MoN [Pnma], Br trapped at a vacancy of Mo by PBEsol on rescaled r2SCAN geometries (remark: not checked against measurements; the small cell strains the interstitial, raising its energy; the small cell strains the trapped impurity, raising its energy) → log10 of the vacancy concentration per host atom required to trap 50% of the Br at 100 °C -35.6, log10 of the vacancy concentration per host atom required to trap 50% of the Br at 400 °C -19.9, log10 of the vacancy concentration per host atom required to trap 50% of the Br at 800 °C -12.6